When rhombohedral ScAl2GaO6 [R3] is calculated with MACE-MPA-0 (machine-learned potential), the C44 is 90.18 GPa, the isotropic Poisson ratio (VRH) is 0.287, the longitudinal wave speed cL in a polycrystal is 8.564 km s⁻¹, the aggregate shear-wave velocity VS is 4.677 km s⁻¹ and the Debye temperature ΘD from the average sound velocity is 725.4 K.
We ran CHGNet 0.3.0 (machine-learned potential) on Li2VNbO6 [R-3] and found that its C44 is 84.79 GPa, its isotropic Poisson ratio (VRH) is 0.270, its longitudinal wave speed cL in a polycrystal is 7.661 km s⁻¹, its aggregate shear-wave velocity VS is 4.299 km s⁻¹ and its Debye temperature ΘD from the average sound velocity is 652.6 K.
When rhombohedral Mg3Zn4S2Se5 [R3m] is calculated with PET-OMAD-S (machine-learned potential), the C44 is 15.99 GPa.
When tetragonal Cd2MgSSe2 [I-4m2] is calculated with SevenNet-l3i5 (machine-learned potential), the C44 is 22.87 GPa, the isotropic Poisson ratio (VRH) is 0.344, the longitudinal wave speed cL in a polycrystal is 3.988 km s⁻¹, the aggregate shear-wave velocity VS is 1.946 km s⁻¹ and the Debye temperature ΘD from the average sound velocity is 215.0 K.
We ran PET-MAD-S 1.6 (machine-learned potential) on K2Be2AsSb [P-6m2] and found that its C44 is 17.67 GPa, its isotropic Poisson ratio (VRH) is 0.198, its longitudinal wave speed cL in a polycrystal is 4.808 km s⁻¹, its aggregate shear-wave velocity VS is 2.950 km s⁻¹ and its Debye temperature ΘD from the average sound velocity is 330.4 K.
We ran PET-OMAD-S (machine-learned potential) on trigonal GaIn2N3 [P-3m1] and found that its C44 is 96.76 GPa, its isotropic Poisson ratio (VRH) is 0.285, its longitudinal wave speed cL in a polycrystal is 6.081 km s⁻¹, its aggregate shear-wave velocity VS is 3.335 km s⁻¹ and its Debye temperature ΘD from the average sound velocity is 490.0 K.
We ran PET-OMat-S (machine-learned potential) on rhombohedral Sc2Ni2SnTe [R3m] and found that its C44 is 61.52 GPa.
We ran PET-MAD-S 1.6 (machine-learned potential) on rhombohedral Pb3Si7 [R3m] and found that its C44 is 28.65 GPa, its isotropic Poisson ratio (VRH) is 0.282, its longitudinal wave speed cL in a polycrystal is 4.475 km s⁻¹, its aggregate shear-wave velocity VS is 2.465 km s⁻¹ and its Debye temperature ΘD from the average sound velocity is 276.1 K.
We ran SevenNet-0 (machine-learned potential) on hexagonal NaCuHg [P-6m2] and found that its C44 is 8.94 GPa, its isotropic Poisson ratio (VRH) is 0.314, its longitudinal wave speed cL in a polycrystal is 2.237 km s⁻¹, its aggregate shear-wave velocity VS is 1.165 km s⁻¹ and its Debye temperature ΘD from the average sound velocity is 139.9 K.
Experimentally, Mo (Im-3m) has a C44 of 110 GPa (bcc), a Poisson's ratio of 0.3, a longitudinal speed of sound of 6.29 km/s (293 K), a transverse speed of sound of 3.4 km/s (293 K) and a Debye temperature of 375 K (calorimetric, fit at T near theta/2). When cubic Mo [Im-3m] is calculated with PBEsol, the C44 is 105.9 GPa, the isotropic Poisson ratio (VRH) is 0.306, the longitudinal wave speed cL in a polycrystal is 6.562 km s⁻¹, the aggregate shear-wave velocity VS is 3.468 km s⁻¹ and the Debye temperature ΘD from the average sound velocity is 464.3 K.
When trigonal CdGeN2 [P3m1] is calculated with PET-OMat-S (machine-learned potential), the C44 is 39.79 GPa.
When trigonal Mg4GeSiO8 [P3m1] is calculated with rigid-ion Morse (force field), the C44 is 59.36 GPa.